Calculated properties

1. ilmenite-type ZnMnO₃, neutral V_{O} center: r2SCAN meta-GGA change of the net moment by a vacancy 2 μB
2. YFeAl₅ (space group P4/mmm), neutral V_{Fe} center: r2SCAN meta-GGA change of the net moment by a vacancy 2.09 μB
3. Mn₂ScO₅ (space group Cmcm), neutral V_{O} center: r2SCAN meta-GGA change of the net moment by a vacancy 0.33 μB
4. Ca₃Fe₂Re₂O₁₂ (space group P1), neutral V_{O} center: r2SCAN meta-GGA change of the net moment by a vacancy -2 μB
5. Cd₂GeTe₄ (space group I4̄), neutral V_{Te} center: r2SCAN meta-GGA change of the net moment by a vacancy 0.00 μB
6. Y₃Au₄Zn₂ (space group Amm2), neutral V_{Zn} center: r2SCAN meta-GGA change of the net moment by a vacancy 0.00 μB
7. ZrSnTe4 (space group Cmc21), neutral Sn vacancy: r2SCAN meta-GGA change of the net moment by a vacancy 0.00 μB
8. InWO₄ (space group Cmmm), neutral V_{O} center: r²SCAN+U change of the net moment by a vacancy 0.00 μB
9. AgCuInGaTe₄ (space group I4̄), neutral V_{Te} center: HSE06 hybrid DFT change of the net moment by a vacancy 0.00 μB
10. SrPbTi₂O₆ (space group Amm2), neutral V_{O} center: r²SCAN+U change of the net moment by a vacancy 0.00 μB
11. RbHf4S8 (space group R-3m), neutral S vacancy: r²SCAN+rVV10 change of the net moment by a vacancy 0.00 μB
12. delta-GaSe, neutral V_{Ga} center: r²SCAN+rVV10 change of the net moment by a vacancy 0.00 μB
13. MgFe(CO₃)₂ (space group R3̄), neutral V_{Fe} center: r²SCAN+U change of the net moment by a vacancy 4 μB
14. Ba₃In₂O₆ (space group I4/mmm), neutral V_{O} center: r²SCAN+rVV10 change of the net moment by a vacancy 0.00 μB
15. CdZn₃Se₄ (space group P4̄3m), neutral V_{Se} center: HSE06 hybrid DFT change of the net moment by a vacancy 0.00 μB
16. K₂HgO₂ (space group I4/mmm), neutral V_{O} center: r2SCAN meta-GGA change of the net moment by a vacancy 0.00 μB
17. InSbS3 (space group Pnma), neutral Sb vacancy: r²SCAN+rVV10 change of the net moment by a vacancy 1 μB
18. InAlSb2 (space group P-4m2), neutral Al vacancy: r²SCAN+rVV10 change of the net moment by a vacancy 0.00 μB
19. MgZr₂N (space group R3̄m), neutral V_{N} center: r2SCAN meta-GGA change of the net moment by a vacancy 0.00 μB
20. LaAuSb2 (space group P4/nmm), neutral La vacancy: r2SCAN meta-GGA change of the net moment by a vacancy 0.00 μB
21. Li7TaO6 (space group R3), neutral O vacancy: r2SCAN meta-GGA change of the net moment by a vacancy 0.00 μB
22. La₃RhSb (space group Pnma), neutral V_{Sb} center: r²SCAN+rVV10 change of the net moment by a vacancy 0.00 μB
23. Ag₂SiSeS₂ (space group Imm2), neutral V_{Ag} center: r²SCAN+rVV10 change of the net moment by a vacancy 0.00 μB
24. orthorhombic ZnGeN2 (space group Pna21), neutral N vacancy: r2SCAN meta-GGA change of the net moment by a vacancy 1 μB